Calculated properties

formula; case; method; remark; result
diamond (carbon); diffusion of C-site Sn via C vacancies, path: the lowest for long-range travel, charge -2; r2SCAN meta-GGA; "depends on the cell's size; this method missed its lab check"; "ΔP_min, lowest principal value of the transition-state elastic dipole tensor less the orientational average of the ground-state one (P > 0 for expansion) -27.7 eV; middle eigenvalue of ΔP = P_saddle − ⟨P_ground state⟩, with ⟨ ⟩ the average over orientations (positive for lattice expansion) 29.1 eV; max. principal value of the migration dipole tensor, transition state minus orientational average of the ground state (> 0 for expansion) 49.5 eV"
decomposition of surface-bound MoOCl₂ to surface-bound MoCl₂ and oxygen adatom on Mo(321); -; r²SCAN+rVV10//rev-vdW-DF2; the same calculation in rev-vdW-DF2 missed its lab check; activation barrier relative to the adsorbed reactant 0.39 eV
amorphous InGaZnO₄ (a-InGaZnO₄); "In atom (bonded to 6 O; 3.57 Å from the defect) at interstitial H (charge +1; as a hydroxyl; nearest metals Zn at 2.4 Å, Ga at 2.5 Å, In at 2.8 Å, In at 2.9 Å and Zn at 2.9 Å)"; r2SCAN meta-GGA; "not checked against measurements; a learned potential made the glass; includes a lasting rearrangement of the glass; without the cell's charged background, about 0.2 eV higher per unit of positive charge; with the core hole its sign may differ"; "ΔE_B(In 1s, initial state) with respect to the pristine-film In average -0.20 eV; In 1s binding energy shift without final-state effects, relative to the same atom in the absence of the defect 0.15 eV"
H atom loss from gaseous CF₃CH₂I to form CF₃CHI; parent molecule: 1,1,1-trifluoro-2-iodoethane; B2GP-PLYP-D3(BJ)//ωB97X-D3(BJ); not checked against measurements; bond cleavage energy at 0 K 4.19 eV
PH₃ adsorbed on amorphous HfO₂ (F: 6.7 nm⁻²); non-dissociative adsorption, θ = 0.84 nm⁻²; r²SCAN+rVV10; "one small patch, and a learned potential made the glass; the surface is metastable, as it has a lower form; a bond of the surface opens"; "adsorption-induced deformation energy of the surface 0.19 eV; deformation energy of the adsorbate 0.08 eV; ΔE_int of the deformed adsorbate and slab -1.14 eV; nonlocal correlation contribution to the adsorption energy (dispersion) -0.15 eV; ΔZPE of adsorption 0.09 eV; harmonic wavenumber of the highest-frequency adsorbate mode 2490 cm⁻¹"
the aqueous oxidation of the Si-H bond of SiH(GeH3)F-H (a cluster model of SiGe) by peracetic acid; 3 further explicit waters, etchant at 1 mol/L, multistep oxidation; ωB97M-V/SMD//B3LYP-D4; this method missed its lab check; "gas-phase electronic component of the free-energy barrier at 25 °C 72.0 kJ/mol; contribution of implicit solvation to the free energy of activation at 25 °C -30.2 kJ/mol; zero-point energy contribution to the Gibbs free energy of activation at 25 °C -1.1 kJ/mol; thermal enthalpy term ΔH‡_therm of the Gibbs energy of activation at 25 °C 0.6 kJ/mol; −TΔS contribution to ΔG‡ at 25 °C 49.2 kJ/mol"
monoclinic ZrO₂(-111), hydroxylated (4.5 bridging OH per nm²); reaction O-H* + MoOCl4 → O-MoOCl3* + HCl, 1.33 nm² supercell, gas pressure 10 Pa; transition-state theory on rev-vdW-DF2//r²SCAN+rVV10; "this method missed its lab check on sticking probabilities; a lower path may exist; includes a rearrangement of the surface"; "Arrhenius activation energy for reaction from the adsorbed state (250 °C) 0.35 eV; base-10 logarithm of the unimolecular rate constant from the adsorbed state in s⁻¹ at 250 °C 9.5"
gaseous [GaH2(NH2)]2; -; PBE0-D3(BJ); -; "dipole moment μ 0.01 D; orbital energy of the HOMO -7.83 eV; calculated E_LUMO − E_HOMO 7.27 eV; zero-point vibrational energy 220.5 kJ/mol; standard molar entropy at 298 K 338 J/(mol K); strongest infrared absorption peak, harmonic wavenumber 1974 cm⁻¹"
amorphous Al2O3 with 7.2 OH per nm²; "reaction O-H* + AlMe2(OiPr) → O-AlMe2* + iPrOH (AlMe2(OiPr) = isopropoxodimethylaluminium) at a full inhibitor layer of acetic acid (bound by AcOH + OH* → C2H3O2* + H2O; 5.4 per nm²), less one molecule per cell,, 1.11 nm² cell"; optB88-vdW//r²SCAN+rVV10; "not checked against measurements; one patch of a glass that a learned potential made; the reference layer relaxed to a lower form; the slab has a lower form"; "transition-state level, with the zero of energy at the separated reactants -0.04 eV; reaction barrier from the adsorbed state 1.65 eV; shift of the transition-state energy by the inhibitor, inhibited less uninhibited surface, each at its best site 2.37 eV; ΔE, separated reactants → adsorbed products -0.82 eV; ΔE, separated reactants → separated products -0.57 eV"
gas-phase reaction Hf(CH3O)3Cp + B(OH)(OSiH3)2 → Hf(OB(OSiH3)2)(CH3O)2Cp + CH3OH; "second reactant: a molecular model of boron's hydroxyl; surface modeled: silica"; ωB97M-V//ωB97X-D3(BJ); "not checked against measurements; the saddle lies below the separated products"; ΔH‡ (298 K, singlet path, vs. separated reactants) -25.5 kJ/mol
CCHC(C)CHCHCC* → CCHCHC(C)CHC* + C* on Ru(0001); -; rev-vdW-DF2; this method missed its lab check; activation barrier relative to the adsorbed reactant 0.99 eV
gas-phase dissociative ionization e⁻ + TeCl(OEt) → TeCl + OEt⁺ (rearranged) + 2 e⁻; -; B2GP-PLYP-D3(BJ)//ωB97X-D3(BJ); not checked against measurements; thermochemical reaction threshold ΔE(0 K) 8.54 eV